## Cu₂La₂Mg (space group P4/mbm), r2SCAN lattice parameters and atomic positions
LAK + Boltzmann transport with a constant relaxation time results
remark: the same calculation in r2SCAN missed its lab check on Hall coefficients for a constant mean free path
ordinary Hall coefficient R_0 at 295 K in a weak field parallel to a (negative for electron-like carriers): -4.11 ×10⁻¹⁰ m³/C
low-field ordinary Hall coeff. (295 K, B ∥ c, n-type negative): -2.98 ×10⁻¹⁰ m³/C
directional mean of the ordinary Hall coefficient for ω_cτ ≪ 1 at 295 K (R_H < 0 for electrons): -3.73 ×10⁻¹⁰ m³/C

## Ge₂LaLi (space group Pnma), structure optimized with r2SCAN, axes chosen so that c > a > b
HSE06 + Boltzmann transport with a constant mean free path results
remark: the same calculation in r2SCAN missed its lab check; so anisotropic that a polycrystal's value can lie far from the mean
ordinary Hall coefficient R_0 at 295 K in a weak field parallel to a (negative for electron-like carriers): -4.25 ×10⁻¹⁰ m³/C
weak-field ordinary Hall coefficient at 295 K with the magnetic field along the b axis: -9.93 ×10⁻¹⁰ m³/C
low-field ordinary Hall coeff. (295 K, B ∥ c, n-type negative): 4.85 ×10⁻¹⁰ m³/C
directional mean of the ordinary Hall coefficient for ω_cτ ≪ 1 at 295 K (R_H < 0 for electrons): -3.11 ×10⁻¹⁰ m³/C

## LuPd2Sn (space group Fm-3m), r2SCAN structure
r2SCAN + Boltzmann transport with a constant relaxation time results
remark: this method missed its lab check on Hall coefficients for a constant mean free path
ordinary Hall coefficient R_0 in the weak-field limit at 295 K (negative for electron-like carriers): 3.39 ×10⁻¹⁰ m³/C

## AsLuPt (space group P6₃/mmc), r2SCAN lattice parameters and atomic positions
LAK + Boltzmann transport with a constant relaxation time results
remark: the same calculation in r2SCAN missed its lab check on Hall coefficients for a constant mean free path; so anisotropic that a polycrystal's value can lie far from the mean
ordinary Hall coefficient R_0 at 295 K in a weak field parallel to a (negative for electron-like carriers): -3.96 ×10⁻¹⁰ m³/C
low-field ordinary Hall coeff. (295 K, B ∥ c, n-type negative): 25.9 ×10⁻¹⁰ m³/C
directional mean of the ordinary Hall coefficient for ω_cτ ≪ 1 at 295 K (R_H < 0 for electrons): 5.98 ×10⁻¹⁰ m³/C

## B₂GeMg₂Rh₅ (space group P4/mbm), r2SCAN lattice parameters and atomic positions
LAK + Boltzmann transport with a constant mean free path results
remark: the same calculation in r2SCAN missed its lab check
ordinary Hall coefficient R_0 at 295 K in a weak field parallel to a (negative for electron-like carriers): 11.2 ×10⁻¹⁰ m³/C
low-field ordinary Hall coeff. (295 K, B ∥ c, n-type negative): 9.49 ×10⁻¹⁰ m³/C
directional mean of the ordinary Hall coefficient for ω_cτ ≪ 1 at 295 K (R_H < 0 for electrons): 10.6 ×10⁻¹⁰ m³/C

## HfOs (space group Pm-3m)
RPBE + Boltzmann transport with electron-phonon scattering results
remark: the same calculation in r2SCAN missed its lab check on Hall coefficients for a constant mean free path
ordinary Hall coefficient R_0 in the weak-field limit at 295 K (negative for electron-like carriers): 18.4 ×10⁻¹⁰ m³/C
phonon-limited Hall mobility μ_H at 295 K: 430 cm²/(V s)

## CaPtSi (space group P2₁3), r2SCAN lattice parameters and atomic positions
HSE06 + Boltzmann transport with a constant mean free path results
remark: the same calculation in r2SCAN missed its lab check
ordinary Hall coefficient R_0 in the weak-field limit at 295 K (negative for electron-like carriers): 9.12 ×10⁻¹⁰ m³/C

## o-zirconium ruthenium phosphide, structure optimized with r2SCAN, axes chosen so that c > a > b
r2SCAN + Boltzmann transport with a constant mean free path results
remark: this method missed its lab check; the bands' parts of the mean Hall coefficient nearly cancel, so unequal scattering could change even its sign
ordinary Hall coefficient R_0 at 295 K in a weak field parallel to a (negative for electron-like carriers): -0.967 ×10⁻¹⁰ m³/C
weak-field ordinary Hall coefficient at 295 K with the magnetic field along the b axis: 0.614 ×10⁻¹⁰ m³/C
low-field ordinary Hall coeff. (295 K, B ∥ c, n-type negative): -0.124 ×10⁻¹⁰ m³/C
directional mean of the ordinary Hall coefficient for ω_cτ ≪ 1 at 295 K (R_H < 0 for electrons): -0.159 ×10⁻¹⁰ m³/C

## IrLi (space group P6̄m2), r2SCAN lattice parameters and atomic positions
PBEsol + Boltzmann transport with a constant relaxation time results
remark: the same calculation in r2SCAN missed its lab check on Hall coefficients for a constant mean free path; so anisotropic that a polycrystal's value can lie far from the mean; numerically unsure, as it hardly conducts in one direction
ordinary Hall coefficient R_0 at 295 K in a weak field parallel to a (negative for electron-like carriers): 4.52 ×10⁻¹⁰ m³/C
low-field ordinary Hall coeff. (295 K, B ∥ c, n-type negative): 1.64 ×10⁻¹⁰ m³/C
directional mean of the ordinary Hall coefficient for ω_cτ ≪ 1 at 295 K (R_H < 0 for electrons): 3.56 ×10⁻¹⁰ m³/C

## ThCr2Si2-type Pd₂Sb₂Sr (space group I4/mmm), r2SCAN lattice parameters and atomic positions
PBEsol + Boltzmann transport with a constant relaxation time results
remark: the same calculation in r2SCAN missed its lab check on Hall coefficients for a constant mean free path
ordinary Hall coefficient R_0 at 295 K in a weak field parallel to a (negative for electron-like carriers): 2.10 ×10⁻¹⁰ m³/C
low-field ordinary Hall coeff. (295 K, B ∥ c, n-type negative): -0.799 ×10⁻¹⁰ m³/C
directional mean of the ordinary Hall coefficient for ω_cτ ≪ 1 at 295 K (R_H < 0 for electrons): 1.13 ×10⁻¹⁰ m³/C

## hcp Re (space group P63/mmc), r2SCAN structure
PBEsol + Boltzmann transport with a constant relaxation time results
remark: the same calculation in r2SCAN missed its lab check on Hall coefficients for a constant mean free path; the lattice has imaginary phonons at 295 K in one or more functionals
ordinary Hall coefficient R_0 at 295 K in a weak field parallel to a (negative for electron-like carriers): 1.06 ×10⁻¹⁰ m³/C
low-field ordinary Hall coeff. (295 K, B ∥ c, n-type negative): 2.04 ×10⁻¹⁰ m³/C
directional mean of the ordinary Hall coefficient for ω_cτ ≪ 1 at 295 K (R_H < 0 for electrons): 1.38 ×10⁻¹⁰ m³/C

## AlNiY (space group P6̄2m), r2SCAN lattice parameters and atomic positions
PBEsol + Boltzmann transport with a constant relaxation time results
remark: the same calculation in r2SCAN missed its lab check on Hall coefficients for a constant mean free path; a component's sign depends on the scattering that is assumed; so anisotropic that a polycrystal's value can lie far from the mean
ordinary Hall coefficient R_0 at 295 K in a weak field parallel to a (negative for electron-like carriers): 2.27 ×10⁻¹⁰ m³/C
low-field ordinary Hall coeff. (295 K, B ∥ c, n-type negative): 1.41 ×10⁻¹⁰ m³/C
directional mean of the ordinary Hall coefficient for ω_cτ ≪ 1 at 295 K (R_H < 0 for electrons): 1.98 ×10⁻¹⁰ m³/C

## AlAu₂Hf (space group Fm3̄m)
RPBE + Boltzmann transport with electron-phonon scattering results
remark: the same calculation in r2SCAN missed its lab check on Hall coefficients for a constant mean free path; the lattice has imaginary phonons at 295 K in one or more functionals
ordinary Hall coefficient R_0 in the weak-field limit at 295 K (negative for electron-like carriers): -3.94 ×10⁻¹⁰ m³/C
phonon-limited Hall mobility μ_H at 295 K: 13 cm²/(V s)

## Ba₃Ge₅ (space group Cmcm), structure optimized with r2SCAN, axes chosen so that c > a > b
r2SCAN with spin–orbit coupling + Boltzmann transport with a constant relaxation time results
remark: the same calculation in r2SCAN missed its lab check on Hall coefficients for a constant mean free path; a component's sign depends on the scattering that is assumed
ordinary Hall coefficient R_0 at 295 K in a weak field parallel to a (negative for electron-like carriers): 10.5 ×10⁻¹⁰ m³/C
weak-field ordinary Hall coefficient at 295 K with the magnetic field along the b axis: 8.43 ×10⁻¹⁰ m³/C
low-field ordinary Hall coeff. (295 K, B ∥ c, n-type negative): 0.660 ×10⁻¹⁰ m³/C
directional mean of the ordinary Hall coefficient for ω_cτ ≪ 1 at 295 K (R_H < 0 for electrons): 6.52 ×10⁻¹⁰ m³/C

## Ni₄Sc₃Si₄ (space group Immm), r2SCAN-relaxed structure, a < b < c
LAK + Boltzmann transport with a constant relaxation time results
remark: the same calculation in r2SCAN missed its lab check on Hall coefficients for a constant mean free path; a component's sign depends on the scattering that is assumed
ordinary Hall coefficient R_0 at 295 K in a weak field parallel to a (negative for electron-like carriers): 7.72 ×10⁻¹⁰ m³/C
weak-field ordinary Hall coefficient at 295 K with the magnetic field along the b axis: 4.36 ×10⁻¹⁰ m³/C
low-field ordinary Hall coeff. (295 K, B ∥ c, n-type negative): 1.69 ×10⁻¹⁰ m³/C
directional mean of the ordinary Hall coefficient for ω_cτ ≪ 1 at 295 K (R_H < 0 for electrons): 4.59 ×10⁻¹⁰ m³/C

## Cu₄InMg (space group F4̄3m), r2SCAN lattice parameters and atomic positions
HSE06 + Boltzmann transport with a constant mean free path results
remark: the same calculation in r2SCAN missed its lab check; the mean Hall coefficient's sign depends on the scattering that is assumed
ordinary Hall coefficient R_0 in the weak-field limit at 295 K (negative for electron-like carriers): 0.815 ×10⁻¹⁰ m³/C

## PdZr (space group Cmcm), at the r2SCAN equilibrium geometry, lattice constants ordered a < c < b
PBEsol + Boltzmann transport with a constant mean free path results
remark: the same calculation in r2SCAN missed its lab check; the lattice has imaginary phonons at 295 K in one or more functionals
ordinary Hall coefficient R_0 at 295 K in a weak field parallel to a (negative for electron-like carriers): -3.64 ×10⁻¹⁰ m³/C
weak-field ordinary Hall coefficient at 295 K with the magnetic field along the b axis: 0.831 ×10⁻¹⁰ m³/C
low-field ordinary Hall coeff. (295 K, B ∥ c, n-type negative): -3.84 ×10⁻¹⁰ m³/C
directional mean of the ordinary Hall coefficient for ω_cτ ≪ 1 at 295 K (R_H < 0 for electrons): -2.21 ×10⁻¹⁰ m³/C

## Bi₂LaLi (space group P4/nmm), r2SCAN lattice parameters and atomic positions
HSE06 + Boltzmann transport with a constant mean free path results
remark: the same calculation in r2SCAN missed its lab check; without dispersion, so weakly bound layers or chains may lie too far apart; so anisotropic that a polycrystal's value can lie far from the mean
ordinary Hall coefficient R_0 at 295 K in a weak field parallel to a (negative for electron-like carriers): -19.6 ×10⁻¹⁰ m³/C
low-field ordinary Hall coeff. (295 K, B ∥ c, n-type negative): 5.45 ×10⁻¹⁰ m³/C
directional mean of the ordinary Hall coefficient for ω_cτ ≪ 1 at 295 K (R_H < 0 for electrons): -11.3 ×10⁻¹⁰ m³/C

## SrAu3Ge (space group P4/nmm), r2SCAN structure
PBEsol + Boltzmann transport with a constant mean free path results
remark: the same calculation in r2SCAN missed its lab check
ordinary Hall coefficient R_0 at 295 K in a weak field parallel to a (negative for electron-like carriers): -3.40 ×10⁻¹⁰ m³/C
low-field ordinary Hall coeff. (295 K, B ∥ c, n-type negative): -2.06 ×10⁻¹⁰ m³/C
directional mean of the ordinary Hall coefficient for ω_cτ ≪ 1 at 295 K (R_H < 0 for electrons): -2.95 ×10⁻¹⁰ m³/C

## L21 Au₂InY, r2SCAN lattice parameters and atomic positions
HSE06 + Boltzmann transport with a constant relaxation time results
remark: the same calculation in r2SCAN missed its lab check on Hall coefficients for a constant mean free path; the mean Hall coefficient's sign depends on the scattering that is assumed
ordinary Hall coefficient R_0 in the weak-field limit at 295 K (negative for electron-like carriers): -0.019 ×10⁻¹⁰ m³/C

## Pd3Pb2Te2 (space group Pmmn), r2SCAN structure, axes a < c < b
LAK + Boltzmann transport with a constant mean free path results
remark: the same calculation in r2SCAN missed its lab check
ordinary Hall coefficient R_0 at 295 K in a weak field parallel to a (negative for electron-like carriers): 2.25 ×10⁻¹⁰ m³/C
weak-field ordinary Hall coefficient at 295 K with the magnetic field along the b axis: -6.47 ×10⁻¹⁰ m³/C
low-field ordinary Hall coeff. (295 K, B ∥ c, n-type negative): -6.87 ×10⁻¹⁰ m³/C
directional mean of the ordinary Hall coefficient for ω_cτ ≪ 1 at 295 K (R_H < 0 for electrons): -3.69 ×10⁻¹⁰ m³/C

## BaMg₂ (space group P6₃/mmc), r2SCAN lattice parameters and atomic positions
HSE06 + Boltzmann transport with a constant relaxation time results
remark: the same calculation in r2SCAN missed its lab check on Hall coefficients for a constant mean free path; so anisotropic that a polycrystal's value can lie far from the mean
ordinary Hall coefficient R_0 at 295 K in a weak field parallel to a (negative for electron-like carriers): 5.92 ×10⁻¹⁰ m³/C
low-field ordinary Hall coeff. (295 K, B ∥ c, n-type negative): 4.84 ×10⁻¹⁰ m³/C
directional mean of the ordinary Hall coefficient for ω_cτ ≪ 1 at 295 K (R_H < 0 for electrons): 5.56 ×10⁻¹⁰ m³/C

## As₄Ta₅ (space group I4/m), r2SCAN lattice parameters and atomic positions
r2SCAN with spin–orbit coupling + Boltzmann transport with a constant relaxation time results
remark: the same calculation in r2SCAN missed its lab check on Hall coefficients for a constant mean free path; so anisotropic that a polycrystal's value can lie far from the mean
ordinary Hall coefficient R_0 at 295 K in a weak field parallel to a (negative for electron-like carriers): 3.41 ×10⁻¹⁰ m³/C
low-field ordinary Hall coeff. (295 K, B ∥ c, n-type negative): -26.6 ×10⁻¹⁰ m³/C
directional mean of the ordinary Hall coefficient for ω_cτ ≪ 1 at 295 K (R_H < 0 for electrons): -6.58 ×10⁻¹⁰ m³/C

## Ti3Rh5 (space group Pbam), r2SCAN structure, axes c < a < b
r2SCAN + Boltzmann transport with a constant mean free path results
remark: this method missed its lab check
ordinary Hall coefficient R_0 at 295 K in a weak field parallel to a (negative for electron-like carriers): 4.47 ×10⁻¹⁰ m³/C
weak-field ordinary Hall coefficient at 295 K with the magnetic field along the b axis: 1.04 ×10⁻¹⁰ m³/C
low-field ordinary Hall coeff. (295 K, B ∥ c, n-type negative): 5.11 ×10⁻¹⁰ m³/C
directional mean of the ordinary Hall coefficient for ω_cτ ≪ 1 at 295 K (R_H < 0 for electrons): 3.54 ×10⁻¹⁰ m³/C